Formula, Symmetry, Functional, Result
Al6Zn2La, P4/mmm, r2SCAN, occupation n_3p per Al atom 2.2; occupied Al 3p band center relative to the Fermi level -3.97 eV
Mg2Tl3SbTe6, C2/m, r2SCAN+rVV10, occupation n_6s per Tl atom 1.8; occupied Tl 6s band center relative to the Fermi level -5.04 eV; occupation n_6p per Tl atom 1.3; occupation n_5s per Sb atom 1.9; occupied Sb 5s band center relative to the Fermi level -8.87 eV; occupation n_5p per Sb atom 2.7
Y3GdS6, P21/m, r2SCAN, occupation n_5d per Gd atom 1.7; occupation n_4f per Gd atom 7.1; band center ε_4f − E_VBM of occupied Gd states -4.78 eV; occupation n_4d per Y atom 1.7; occupation n_3p per S atom 4.8; band center ε_3p − E_VBM of occupied S states -2.17 eV
PdPS, Pbcn, r2SCAN+rVV10, occupation n_4d per Pd atom 9.1; band center ε_4d − E_VBM of occupied Pd states -3.00 eV; occupation n_3p per P atom 3.3; band center ε_3p − E_VBM of occupied P states -4.55 eV; occupation n_3p per S atom 4.5; band center ε_3p − E_VBM of occupied S states -3.68 eV
Rb2Pb3Br8, C2/m, r2SCAN+rVV10, occupation n_4p per Rb atom 6.0; band center ε_4p − E_VBM of occupied Rb states -9.39 eV; occupation n_6s per Pb atom 2.0; band center ε_6s − E_VBM of occupied Pb states -6.16 eV; occupation n_6p per Pb atom 1.4; occupation n_4p per Br atom 5.5
Zn2Ag3La2, Cmcm, r2SCAN, occupation n_5d per La atom 2.4; occupied La 5d band center relative to the Fermi level -2.08 eV; occupation n_4f per La atom 0.2; occupied La 4f band center relative to the Fermi level -1.66 eV; occupation n_4d per Ag atom 9.8; occupied Ag 4d band center relative to the Fermi level -5.31 eV
Ga2Sr5Sb, I4/mcm, r2SCAN, occupation n_5p per Sb atom 4.9; occupied Sb 5p band center relative to the Fermi level -2.32 eV
PaPd3K2S6, Fmmm, r2SCAN, occupation n_3p per K atom 6.0; occupied K 3p band center relative to the Fermi level -14.68 eV; occupation n_4d per Pd atom 8.9; occupied Pd 4d band center relative to the Fermi level -3.60 eV; occupation n_6d per Pa atom 2.8; occupation n_5f per Pa atom 1.6
CaLaY2In4, R-3m, r2SCAN, occupation n_5s per In atom 1.3; occupied In 5s band center relative to the Fermi level -5.64 eV; occupation n_5p per In atom 2.3; occupied In 5p band center relative to the Fermi level -1.90 eV
ordered Sr0.5Ca1.5Si, Pmc21, r2SCAN, occupation n_3p per Si atom 4.4; band center ε_3p − E_VBM of occupied Si states -0.99 eV
C8H12N2O3, P21, r2SCAN+rVV10, occupation n_2p per N atom 3.6; band center ε_2p − E_VBM of occupied N states -5.09 eV
EuLiP3O9, P-1, r2SCAN, occupation n_5d per Eu atom 0.7; band center ε_5d − E_VBM of occupied Eu states -8.24 eV; occupation n_4f per Eu atom 7.0; band center ε_4f − E_VBM of occupied Eu states -0.07 eV; occupation n_3p per P atom 0.8; band center ε_3p − E_VBM of occupied P states -9.59 eV